Rh in P63/mmc, -1% biaxial strain in the (0001) plane by optB88-vdW -> DOS near EF (about ±0.2 eV) 1.412 states/eV per atom, avg. Fermi velocity vF 4.373 10⁵ m/s
HfPdZn₄ in P6/mmm by MS2 -> DOS near EF (about ±0.2 eV) 0.283 states/eV per atom
MgTi₄SnC₂ in P-6m2 by rev-vdW-DF2 -> DOS near EF (about ±0.2 eV) 0.517 states/eV per atom
InCrO2 in R-3m, +1% biaxial strain in the (11-20) plane by optB88-vdW -> DOS near EF (about ±0.2 eV) 0.267 states/eV per atom, avg. Fermi velocity vF 2.206 10⁵ m/s, maximum site-projected spin moment 2.811 μB
Sc₆O in P-31m, 1 GPa by hybrid DFT (HSE06) -> DOS near EF (about ±0.2 eV) 1.065 states/eV per atom
GdSnN in P4/nmm by PBEsol+SOC -> DOS near EF (about ±0.2 eV) 0.477 states/eV per atom, maximum site-projected spin moment 6.657 μB, maximum absolute m_orb over all atomic sites 0.012 μB
HfCo₂Cu in P4/mmm by DFT-LDA -> DOS near EF (about ±0.2 eV) 1.010 states/eV per atom, avg. Fermi velocity vF 1.943 10⁵ m/s, spin polarization near the Fermi level -57.11 %, VRH shear modulus G 98.06 GPa, Hill Young's modulus EH 255.4 GPa, C11 307.7 GPa
Y₂Ni₂GeSi in P-6m2 by DFT (PBEsol) -> DOS near EF (about ±0.2 eV) 0.907 states/eV per atom, VRH shear modulus G 48.49 GPa, Hill Young's modulus EH 126.3 GPa, C11 214.6 GPa, C12 95.05 GPa, C13 90.01 GPa
LaTiAs in P4/nmm by hybrid DFT (HSE06) -> DOS near EF (about ±0.2 eV) 0.622 states/eV per atom
Al₄P₃Bi in R3m by hybrid DFT (HSE06) -> DOS near EF (about ±0.2 eV) 0.052 states/eV per atom
Ge₇C in Amm2, +0.8% biaxial strain parallel to (001) by DFT (r2SCAN) -> DOS near EF (about ±0.2 eV) 0.101 states/eV per atom, elastic strain energy 1.191 meV/atom, mean in-plane stress (negative in compression) 1.181 GPa
γ-TiCu in P4/nmm by HISS -> DOS near EF (about ±0.2 eV) 0.421 states/eV per atom, avg. Fermi velocity vF 4.897 10⁵ m/s
LuB6 in Pm-3m by DFT (r2SCAN) -> DOS near EF (about ±0.2 eV) 0.114 states/eV per atom
dicobalt silicide (Co₂Si) in P-62m by hybrid DFT (HSE06) -> DOS near EF (about ±0.2 eV) 0.162 states/eV per atom, spin polarization near the Fermi level -22.26 %, maximum site-projected spin moment 1.486 μB
NbW₂ in Fd-3m by DFT (r2SCAN) -> DOS near EF (about ±0.2 eV) 1.008 states/eV per atom, orientationally averaged unscreened plasma frequency 3.861 eV, mean ρ0 × λ over crystal directions 11.16 10⁻¹⁶ Ω m²
TiIn3N4 in Pm by DFT-LDA -> DOS near EF (about ±0.2 eV) 0.466 states/eV per atom